According to HSE06 on r2SCAN geometries, a Zn atom (bonded to 4 O; 2.28 Å from the defect) at interstitial H (charge -1; as a hydroxyl; nearest metals Zn at 2.3 Å, Ga at 2.3 Å, Zn at 2.6 Å, Zn at 2.7 Å and In at 2.7 Å) in a-In–Ga–Zn–O with cation ratio In:Ga:Zn = 4:2:3 (remark: such values missed their lab check; a learned potential made the glass; metals trap two of the electrons, and in HSE06 such forms are almost never as stable as charge +1) has a ⁶⁷Zn quadrupolar coupling constant C_Q of 31.7 MHz.
According to scalar-relativistic Hartree-Fock, a free pair of neutral scandium and lutetium atoms (lowest-energy electronic solution found, vs. two non-interacting atoms) (remark: not checked against measurements) has an interaction potential at an internuclear distance of 1.3 Å of 42.83 eV, an interaction potential at an internuclear distance of 1.4 Å of 29.77 eV, an interaction potential at an internuclear distance of 1.5 Å of 20.69 eV, an interaction potential at an internuclear distance of 1.6 Å of 14.50 eV, an interaction potential at an internuclear distance of 1.8 Å of 7.565 eV and an interaction potential at an internuclear distance of 2 Å of 4.123 eV.
According to r2SCAN+rVV10, the reaction Hf(MeCp)2Me(OMe) → C14H19HfO* + H* (by C-H scission; Hf(MeCp)2Me(OMe) = methoxo(methyl)bis(methylcyclopentadienyl)hafnium) at a full inhibitor layer of butylphosphonic acid (bound by BuPO3H2 → PC4H10O3* + ½ H2; 5.7 per nm²), less one molecule per cell, on pristine Ru(0001) (in-plane cell area 1.57 nm²) (remark: not checked against measurements; a higher saddle may lie on the way; an unconfirmed saddle; the reference layer relaxed to a lower form) has an ETS − E(separated reactants) of 2.51 eV, a transition-state energy relative to the adsorbed state of 3.26 eV and a shift of the transition-state energy by the inhibitor, inhibited less uninhibited surface, each at its best site of 4.84 eV.
According to PBE0-D3(BJ)/SMD//B3LYP-D4, the aqueous cleavage of the Ta-O bond of TaO(OH)2-OTaO(OH)2 (a cluster model of Ta2O5) by acid hydrolysis with H3O⁺ (3 further explicit waters, etchant at 1 mol/L, hydrolysis) (remark: this method missed its lab check; the change with temperature is unreliable; the metal has fewer neighbors than in many solids, so may react far more easily than its film; the metal may hold too few waters; ωB97M-V's barriers on metals are below measured ones; forms with a further bridge, which can be much lower, were left out) has a log10 of the Eyring rate constant per bond (s⁻¹) at 80 °C and 1 M etchant of 2.1 and a log10 of the Eyring rate constant per bond (s⁻¹) at 160 °C and 1 M etchant of 4.0.
At the optB88-vdW//rev-vdW-DF2 level, CCHCHCHC_ads → CHCHCHC_ads + C_ads on TiSi2(131) (C54 structure, Si/Ti termination, a < b < c) (remark: not checked against measurements; the surface itself rearranges) shows a ΔE_rxn (species adsorbed separately) of 0.25 eV.
At the PBEsol at r2SCAN's lattice level, B(Si)–Na(i) in alpha-quartz O2Si (charge +1, C1 symmetry, local vibrational mode: the 2nd highest of 4) (remark: its lab check passed, but had no case like this; may lie within the host's longitudinal optical band) shows a harmonic wavenumber of 1265 cm⁻¹.
According to r2SCAN-D4/SMD//B3LYP-D4, Ge–Ge bond oxidation in GeH(GeH3)2-GeH3 (a germanium cluster model) by H2O2 in aqueous solution (+3 explicit H2O, 1 M etchant, 1-step oxidation) (remark: this method missed its lab check) has a Gibbs free energy of the reactant complex relative to the separated reactants at 25 °C of 26.0 kJ mol⁻¹, a Gibbs energy of the transition state relative to the separated reactants (2 Ge-O bonds form, Ge-Ge breaks, O-O breaks and 4 H transfers, 25 °C) of 109.0 kJ/mol and a product-complex free energy at 25 °C, referenced to the free reactants of -316.7 kJ mol⁻¹.
At the rev-vdW-DF2 level, the dissociation of adsorbed CHCC into adsorbed CCC and H on Mo(111) (remark: not checked against measurements) shows a ΔE_rxn (species adsorbed separately) of 0.58 eV.
According to r2SCAN+rVV10, perovskite-phase SrZrO3 (0% biaxial strain in the (001) film plane, Pnma symmetry) (remark: not checked against measurements) has an effective number of neighbours coordinating zirconium of 6, a largest zirconium shift from the ideal position of 0.00 Å and a largest oxygen shift from the ideal position of 0.45 Å.
At the DD-r2SCAN level, a Pt(Si) center in beta-N4Si3 in P6_3/m (net spin moment: 0 μB for charge -2, 1 μB for charge -3) (remark: the spin is unsure; such values missed their lab check) shows a vertical emission energy for recombination of a conduction band electron with the defect in charge state -2 of 1.57 eV, a vertical photoionization energy for electron emission from charge state -3 of 3.98 eV, a vertical emission energy for radiative hole capture at charge state -3 of 2.97 eV and an E_abs for hole photoemission to the valence band from q = -2 (vertical) of 5.38 eV.
At the LDA on r2SCAN+rVV10 geometries level, La substituting for Hf paired with an O vacancy at the 180° domain wall on (010) in polar orthorhombic (Pca2₁) HfO2 (same tetragonal distortion in both domains, no polar-layer offset, q = +1, complex at nonpolar parent coordinates (0, 0, 0) and (0.25, -0.25, 0.25), 3-coordinate O site, 53 Å² of DW per complex, DW motion without O leaving its cation tetrahedron) (remark: not checked against measurements) shows a pristine-wall migration barrier for the same area of wall of 0.191 eV.
According to r2SCAN, Sn on Ga's site with added H near the interface of amorphous Al2O3 on amorphous InGaZnO4 (2.5 Å into the amorphous InGaZnO4 from interface 1) (remark: one site in one model; shallow levels aren't counted; includes a wider rearrangement of the stack) has an only stable charge state within the gap of amorphous InGaZnO4 of 2 e.
According to r2SCAN+rVV10//rev-vdW-DF2, the dissociation of adsorbed ZnCl2 into adsorbed ZnCl and Cl on Co(0001) (remark: the same calculation in rev-vdW-DF2 missed its lab check; the saddle is mainly another motion than the bond's breaking; further bonds break past the saddle) has an ETS − EIS, with the adsorbed reactant as initial state of 0.02 eV and a transition-state energy referenced to the vapour-phase reactant of -1.76 eV.
According to HSE06 on r2SCAN+rVV10 geometries, Zr-substituted Pca2₁ HfO2, 75% of cation sites (fully relaxed at zero stress, one Zr24Hf8O64 special quasirandom structure, uniform switching path that exchanges the polar and spacer layers) (remark: not checked against measurements; may be too low, as this method's own top may lie elsewhere; another path to the same state is lower) has a ferroelectric switching barrier of 51.4 meV per formula unit.
According to r2SCAN, the 18 Zn atoms in a-In–Ga–Zn–O with cation ratio In:Ga:Zn = 2:1:1 (no defects, quench #6) (remark: not checked against measurements; a learned potential made the glass) has a SD over atoms of the Zn 1s chemical shift (initial state) of 0.30 eV, a most negative deviation of the initial-state zinc 1s binding energy from its mean of -0.65 eV and a ΔBE_max(Zn 1s) (initial-state approximation, referenced to the site average) of 0.51 eV.
At the DD-RSH-CAM level, a P(Al) center in AlN (remark: a further charge may be stable) shows a maximum stable charge state of 2 e.
According to r2SCAN, a self-supporting film (orientation (100), thickness 0.72 nm) of Cu in Fm-3m (4-atomic-layer slab, ordered H adsorption on the top side at a coverage of 7.8 × 10¹⁴ atoms/cm²) has an adsorbate height h_H measured from the film's topmost atom of 0.60 Å and a d_min(H_ads–Cu) of 1.88 Å.
According to RPBE//rev-vdW-DF2, the dissociation of adsorbed N2 into 2 N adatoms on Si-terminated tetragonal MoSi2(112) at an initial N coverage of 9.7 nm⁻² (slab cell with a surface area of 1.24 nm²) (remark: the surface itself rearranges; the layer has a lower arrangement that the search missed; may include a further rebuilding of the surface; the reactant is unbound in this method, so this means little) has an ETS − EIS, with the adsorbed reactant as initial state of 1.58 eV.
At the RPBE on r2SCAN+rVV10 geometries level, individual Li atom on a free-standing 1H-MoTe2 monolayer in which O occupies one Te site of the upper Te plane (remark: not checked against measurements) shows a top-to-bottom penetration barrier (Eb) from the as-landed adsorbed state of 2.64 eV and a through-sheet diffusion barrier from below, starting at the landing site of 2.05 eV.
At the B2GP-PLYP-D3(BJ)//ωB97X-D3(BJ) level, the gas-phase dissociative electron attachment e⁻ + InEt2 → InEt + C2H5⁻ (remark: not checked against measurements) shows a reaction threshold energy from thermochemistry at 0 K of 1.18 eV.
At the rev-vdW-DF2 level, an ordered monolayer of the thiol C12H10S (R-SH → RS* + H*, R = biphenyl-4-yl, H* on a surface anion) on clean anatase TiO2(101) surface (surface density 3.45 molecules per nm², 2 in each cell) (remark: this kind of calculation missed its lab check; such changes were mostly too negative; protons moved, so the layer isn't quite the equation's product) shows a coating-induced vacuum level shift without band bending of -0.91 eV.
According to HSE06-D3(BJ)//r2SCAN+rVV10 with a ωB97M-V cluster correction, the etch step (*Ge)2(*GeH)GeH + H2O(g) + H2O(g) → (*Ge)2(*GeH)Ge(OH) + H2(g) + H2O(g) (H2O replacing H, with a second H2O as the proton's relay) on Ge(100)-(2×1), with one H on each dimer atom (1.28 nm² cell) (remark: r2SCAN+rVV10 missed its lab check on barriers) has a ΔE‡ relative to the adsorbed reactants of 2.06 eV, a relative TS energy (separated reactants = 0) of 1.43 eV, a reverse barrier from the adsorbed products of 1.91 eV and an overall Ea (max. rise from any state to a later one, incl. desorption) of 2.06 eV.
At the r2SCAN+rVV10//rev-vdW-DF2 level, the reaction 2 Sc(MeCp)3(g) + Al(N(CH3)2)3(g) → Sc2Al(s) + 6 cyclo[C(CH2)CHCHCHCH](g) + 3/2 C2H2(g) + 3 HCN(g) + 9 H2(g) (remark: this method missed its lab check, putting depositions too far uphill) shows a reaction energy from total electronic energies of 27.40 eV, a Gibbs free energy of reaction at 200 °C and 1 bar partial pressure of each gas of 13.49 eV, a Gibbs free energy of reaction at 300 °C and 1 bar partial pressure of each gas of 11.14 eV and a Gibbs free energy of reaction at 400 °C and 1 bar partial pressure of each gas of 8.76 eV.
According to r2SCAN, Si on Hf's site in HfZrO4 in Pc (polar orthorhombic phase, Hf and Zr in alternate (001) planes, charge 0, C1 symmetry, local vibrational mode: the 3rd highest of 3, mostly of atoms other than the defect's Si) (remark: its lab check passed, but had no case like this; the structure may be metastable in r2SCAN) has a harmonic vibrational frequency shift on substituting ³⁰Si for the defect's ²⁸Si of -0.7 cm⁻¹.